Formula & System & Theory & Remark & Result \\
\hline
F⁻-induced Si–Ge bond scission in the SiGe model cluster Si(SiH$_{3}$)$_{2}$(OH)-GeH$_{3}$ in water & associative attack at 1 molar etchant, with 3 more water molecules included explicitly & LC-ωPBE-D3(BJ)/SMD//B3LYP-D4 & this method missed its lab check; a lower path may exist; ωB97M-V's barriers for Ge and SiGe are far above those from measured etch rates & largest free energy barrier at 25 °C measured from the reactants or any preceding minimum 65.8 kJ mol⁻¹; log10 of the per-bond transition state theory rate in s⁻¹ at 25 °C in 1 M etchant 1.3 \\
rupture of the Sc–O linkage of Sc(OH)$_{2}$(H$_{2}$O)–OSi(OH)$_{3}$ (a molecular model of scandium silicate) on reaction with HF in water & 3 extra explicit H2O, [etchant] = 1 M, incoming ligand coordinates to the metal first & LC-ωPBE-D3(BJ)/SMD//B3LYP-D4 & this method missed its lab check; the metal has fewer neighbors than in many solids, so may react far more easily than its film; the metal may hold too few waters; ωB97M-V's barriers on metals are below measured ones; forms with a further bridge, which can be much lower, were left out & largest free energy barrier at 25 °C measured from the reactants or any preceding minimum 51.6 kJ mol⁻¹; log10 of the per-bond transition state theory rate in s⁻¹ at 25 °C in 1 M etchant 3.8 \\
aqueous oxidation of the Si-Sb bond of SiH2(OH)-SbH2 (a cluster model of antimony-doped silicon) by ClO⁻ & oxidation by a one-step mechanism, 1 mol dm⁻³ etchant, 3 explicit water molecules added & LC-ωPBE-D3(BJ)/SMD//B3LYP-D4 & this method missed its lab check; only the oxidant's O transfer was searched, and its Cl transfer may be much faster & largest free energy barrier at 25 °C measured from the reactants or any preceding minimum 43.9 kJ mol⁻¹; log10 of the per-bond transition state theory rate in s⁻¹ at 25 °C in 1 M etchant 5.1 \\
F⁻-induced Si–Ge bond scission in the SiGe model cluster Si(GeH$_{3}$)(OH)$_{2}$-GeH$_{3}$ in water & cluster-continuum, 1 added explicit waters, etchant at 1 M, addition–elimination via an adduct & r2SCAN-D4/SMD//B3LYP-D4 & this method missed its lab check; with so few waters the barrier may be far off; ωB97M-V's barriers for Ge and SiGe are far above those from measured etch rates & largest free energy barrier at 25 °C measured from the reactants or any preceding minimum 28.1 kJ mol⁻¹; log10 of the per-bond transition state theory rate in s⁻¹ at 25 °C in 1 M etchant 7.9 \\
the aqueous cleavage of the Si-N bond of Si(NH2)2(OH)-NH2 (a cluster model of silicon nitride) by OH⁻ with N(CH3)4⁺ & 3 further explicit waters, etchant at 1 mol/L, its parts already together, associative path & ωB97M-V/C-PCM//B3LYP-D4 & this method missed its lab check; ωB97M-V's Si-N barriers are far below those from measured etch rates & largest free energy barrier at 25 °C measured from the reactants or any preceding minimum 63.1 kJ mol⁻¹; base-10 logarithm of the per-bond Eyring rate in s⁻¹ at 25 °C and a pre-associated etchant concentration of 1 mol L⁻¹ 1.7 \\
cleavage of the Si–H bond in the Si(GeH$_{3}$)$_{3}$–H cluster model of SiGe by NH$_{2}$O⁻ in aqueous solution & associative attack at 1 molar etchant, with 3 more water molecules included explicitly & PBE0-D3(BJ)/SMD//B3LYP-D4 & this method missed its lab check & largest free energy barrier at 25 °C measured from the reactants or any preceding minimum 74.5 kJ mol⁻¹; log10 of the per-bond transition state theory rate in s⁻¹ at 25 °C in 1 M etchant -0.3 \\
aqueous oxidation of the Si-Si bond of SiHF$_{2}$-SiH$_{3}$ (a silicon cluster model) by H$_{2}$O$_{2}$ with F⁻ & 1 mol dm⁻³ preassociated etchant, 3 further water molecules treated explicitly, oxidation in more than one elementary step & r2SCAN-D4/SMD//B3LYP-D4 & this method missed its lab check & overall free-energy barrier ΔG‡ (25 °C, largest climb from the reactants or any earlier minimum, even an off-pathway one) 36.6 kJ mol⁻¹; base-10 logarithm of the per-bond Eyring rate in s⁻¹ at 25 °C and a pre-associated etchant concentration of 1 mol L⁻¹ 6.4 \\
cleavage of the Si–N bond of the silicon nitride cluster model Si(NH$_{2}$)$_{3}$-N(SiH$_{3}$)$_{2}$ by HCl in aqueous solution & 3 additional explicit water molecules, 1 M preassociated etchant, direct pathway without adduct formation & ωB97M-V/SMD//B3LYP-D4 & this method missed its lab check; another of the molecules may react from a side branch more easily; ωB97M-V's Si-N barriers are far below those from measured etch rates & largest free energy barrier at 25 °C measured from the reactants or any preceding minimum 82.4 kJ mol⁻¹; base-10 logarithm of the per-bond Eyring rate in s⁻¹ at 25 °C and a pre-associated etchant concentration of 1 mol L⁻¹ -1.6 \\
W-N bond-breaking reaction in wet etching of an oxidized tungsten nitride surface (modeled as the cluster WO$_{2}$(OH)-NHWO$_{2}$OH) by aqueous HF$_{2}$⁻ & 3 extra explicit H2O, [etchant] = 1 M, incoming ligand coordinates to the metal first & PBE0-D3(BJ)/SMD//B3LYP-D4 & this method missed its lab check; the metal has fewer neighbors than in many solids, so may react far more easily than its film; the metal may hold too few waters; ωB97M-V's barriers on metals are below measured ones; forms with a further bridge, which can be much lower, were left out & largest free energy barrier at 25 °C measured from the reactants or any preceding minimum 21.9 kJ mol⁻¹; log10 of the per-bond transition state theory rate in s⁻¹ at 25 °C in 1 M etchant 9.0 \\
Si–C bond cleavage in the low-k organosilicate cluster model Si(OH)$_{2}$F–CH$_{3}$ by F⁻ with NH$_{4}$⁺ in aqueous solution & extra explicit H2O: 3, etchant: 1 mol/L, preassociated, mechanism: associative & LC-ωPBE-D3(BJ)/SMD//B3LYP-D4 & this method missed its lab check & largest free energy barrier at 25 °C measured from the reactants or any preceding minimum 180.6 kJ mol⁻¹; base-10 logarithm of the per-bond Eyring rate in s⁻¹ at 25 °C and a pre-associated etchant concentration of 1 mol L⁻¹ -18.8 \\
the aqueous cleavage of the Si-Ge bond of SiH-Ge at a corner of a ten-atom cage cut from silicon and capped with H, as on a (111) face, with Si elsewhere (a cluster model of SiGe) by water & 3 further explicit waters, in pure water, an alternative to the lowest path found, direct path with no adduct & r2SCAN-D4/SMD//B3LYP-D4 & this method missed its lab check; rough, as a constrained structure stands in for a saddle; ωB97M-V's barriers for Ge and SiGe are far above those from measured etch rates & largest free energy barrier at 25 °C measured from the reactants or any preceding minimum 126.8 kJ mol⁻¹ \\
aqueous cleavage of the Ti-N bond of Ti(OOH)(OH)2-NHTi(OH)3 (a cluster model of titanium nitride in peroxide) by HF with H3O⁺ & explicit solvation by 3 extra waters, 1 molar etchant in preassociated form, bond from metal to entering group formed first & LC-ωPBE-D3(BJ)/SMD//B3LYP-D4 & this method missed its lab check; the metal has fewer neighbors than in many solids, so may react far more easily than its film; the metal may hold too few waters; ωB97M-V's barriers on metals are below measured ones; forms with a further bridge, which can be much lower, were left out & largest free energy barrier at 25 °C measured from the reactants or any preceding minimum 36.0 kJ mol⁻¹; base-10 logarithm of the per-bond Eyring rate in s⁻¹ at 25 °C and a pre-associated etchant concentration of 1 mol L⁻¹ 6.5 \\
solution-phase oxidation by HO$_{2}$⁻ of the Si–Si linkage in Si(SiH$_{3}$)F$_{2}$–SiH$_{3}$ (a cluster mimicking silicon, with water as solvent) & 6 extra explicit H2O, [etchant] = 1 M, multistep oxidation pathway & PBE0-D3(BJ)/SMD//B3LYP-D4 & this method missed its lab check; another of the molecules may react from a side branch more easily & largest free energy barrier at 25 °C measured from the reactants or any preceding minimum 24.2 kJ mol⁻¹; log10 of the per-bond transition state theory rate in s⁻¹ at 25 °C in 1 M etchant 8.6 \\
Si–Cl bond cleavage in SiH$_{3}$-Cl by HF in aqueous solution & associative attack at 1 molar etchant, with 3 more water molecules included explicitly & r2SCAN-D4/SMD//B3LYP-D4 & this method missed its lab check & largest free energy barrier at 25 °C measured from the reactants or any preceding minimum 22.6 kJ mol⁻¹; log10 of the per-bond transition state theory rate in s⁻¹ at 25 °C in 1 M etchant 8.8 \\
breaking of the silicon-oxygen (Si-O) bond of Si(CH$_{2}$CH$_{2}$CF$_{3}$)(OH)$_{2}$-OSiH$_{3}$, a cluster model of a low-k film or a silane monolayer, by H$_{3}$PO$_{4}$ in water & with 3 extra explicit water molecules and 1 M etchant, via an associative route other than the lowest route identified & ωB97M-V/SMD//B3LYP-D4 & this method missed its lab check & largest free energy barrier at 25 °C measured from the reactants or any preceding minimum 83.9 kJ mol⁻¹ \\
rupture of the Si–N linkage of Si(NH$_{2}$)$_{3}$-N(SiH$_{3}$)$_{2}$, a molecular model of silicon nitride, by HF together with H$_{3}$PO$_{4}$ in aqueous medium & explicit solvation +3 H2O, 1 M etchant, components pre-bound, second alternative to the lowest path located, associative (addition first) & ωB97M-V/SMD//B3LYP-D4 & this method missed its lab check; rough, as a constrained structure stands in for a saddle; ωB97M-V's Si-N barriers are far below those from measured etch rates & largest free energy barrier at 25 °C measured from the reactants or any preceding minimum 119.7 kJ mol⁻¹ \\